Simulation summary

| crystal | symmetry | experimental value | functional | computed minimum direct energy gap [eV] |
|---|---|---|---|---|
| Na₂In₂SiS₆ | Cc | band gap = 3.27 eV (monoclinic) | vdW-DF2 | 1.78 |